DFT results

crystal  symmetry  system  method  electron affinity (EA) [eV]  observed
In3Al2As2Sb3  Imm2  (100) surface, 8.9 Å film  r²SCAN  3.96  -
Ga$_2$InP$_3$ (110)  Cmc2$_1$, orthorhombic  thickness t = 3.9 Å  WC  3.55  -
BN  Fmm2, orthorhombic  2D form, 3 layers thick  HSE03  1.48  BN (cubic, F-43m): electron affinity -0.3 eV
Cd5S4Se  R3m  (11-20) surface, 6.2 Å film  r²SCAN  3.91  -